Compound  Case  Theory  Remark  Result
the reaction ring-C6* → chain-C6* on Mo(110)  chain-C6: a chain of bare carbon atoms, ring-C6: a ring of bare carbon atoms  harmonic transition-state theory on optB88-vdW//rev-vdW-DF2  the same calculation in rev-vdW-DF2 missed its lab check on barriers; the saddle has no imaginary mode on a rigid slab; the barrier may be too low, as DFT didn't follow the whole path  lg(k_fwd/s⁻¹) at 200 °C 6.2; lg(k_fwd/s⁻¹) at 300 °C 7.5; lg(k_fwd/s⁻¹) at 400 °C 8.4; log10(k_−1/s⁻¹), reverse step, T = 300 °C -3.5
the reaction Ru(dmpd)2* → Ru(dmpd)* + dmpd* on Ru(10-15)  dmpd: 2,4-dimethylpentadienyl  harmonic transition-state theory on rev-vdW-DF2  this method missed its lab check on barriers; DFT didn't follow the whole path  lg(k_fwd/s⁻¹) at 200 °C 10.7; lg(k_fwd/s⁻¹) at 300 °C 11.0; lg(k_fwd/s⁻¹) at 400 °C 11.2; base-10 logarithm of the per-site reverse rate constant in s⁻¹ at 300 °C and unit coverages -8.9; log10 of the reactive sticking probability at 300 °C 0.0
CHF₂* → CF₂* + H* on Ir(211)  -  harmonic transition-state theory on RPBE//rev-vdW-DF2  the saddle is mainly another motion than the bond's breaking  lg(k_fwd/s⁻¹) at 200 °C 10.7; lg(k_fwd/s⁻¹) at 300 °C 10.9; lg(k_fwd/s⁻¹) at 400 °C 11.1; base-10 logarithm of the per-site reverse rate constant in s⁻¹ at 300 °C and unit coverages 4.1
dissociation of Al(N(CH₃)₂)3F* into Al(N(CH₃)₂)3* and F* on Al/Ir-terminated IrAl(110)  -  harmonic transition-state theory on r2SCAN+rVV10//rev-vdW-DF2  the same calculation in rev-vdW-DF2 missed its lab check on barriers  lg(k_fwd/s⁻¹) at 200 °C 4.0; lg(k_fwd/s⁻¹) at 300 °C 5.8; lg(k_fwd/s⁻¹) at 400 °C 7.0; base-10 logarithm of the per-site reverse rate constant in s⁻¹ at 300 °C and unit coverages 9.2
reaction Rh(CH2CHCHCH2)(Cp)* + H* → Rh(CH2CHCHCH2)* + CpH* on Rh(111)  -  harmonic transition-state theory on optB88-vdW//rev-vdW-DF2  the same calculation in rev-vdW-DF2 missed its lab check on barriers; the saddle is only one stage's, and another may be higher; a lower path, on which other bonds change too, may exist; DFT didn't follow the whole path  200 °C forward rate constant per site at unit coverages, log10(k/s⁻¹) -2.7; 300 °C forward rate constant per site at unit coverages, log10(k/s⁻¹) 0.0; 400 °C forward rate constant per site at unit coverages, log10(k/s⁻¹) 1.9; base-10 logarithm of the per-site reverse rate constant in s⁻¹ at 300 °C and unit coverages 0.8
scission of surface-bound AlH₂(CH₃) into surface-bound AlH₂ and CH₃ on the Al/Co termination of CoAl(110)  -  harmonic transition-state theory on optB88-vdW//rev-vdW-DF2  the same calculation in rev-vdW-DF2 missed its lab check on barriers; no saddle, as the path falls straight to the products  lg(k_fwd/s⁻¹) at 200 °C -0.1; lg(k_fwd/s⁻¹) at 300 °C 1.9; lg(k_fwd/s⁻¹) at 400 °C 3.3; base-10 logarithm of the per-site reverse rate constant in s⁻¹ at 300 °C and unit coverages 8.7; log10 of the reactive sticking probability at 300 °C 0.0
*CH₂CHCH₂ + *O → *CH₂CCH₂ + *OH on Cu(111)  -  harmonic transition-state theory on r2SCAN+rVV10//rev-vdW-DF2  the same calculation in rev-vdW-DF2 missed its lab check on barriers  200 °C forward rate constant per site at unit coverages, log10(k/s⁻¹) 1.5; 300 °C forward rate constant per site at unit coverages, log10(k/s⁻¹) 3.5; 400 °C forward rate constant per site at unit coverages, log10(k/s⁻¹) 4.9; base-10 logarithm of the per-site reverse rate constant in s⁻¹ at 300 °C and unit coverages 5.8
SiHN(CH₃)₂* → N(CH₃)₂* + SiH* over Ni-terminated δ-Ni₂Si (100) (b < a < c)  -  harmonic transition-state theory on RPBE//rev-vdW-DF2  -  lg(k_fwd/s⁻¹) at 200 °C -1.9; lg(k_fwd/s⁻¹) at 300 °C 0.6; lg(k_fwd/s⁻¹) at 400 °C 2.4; base-10 logarithm of the per-site reverse rate constant in s⁻¹ at 300 °C and unit coverages 6.0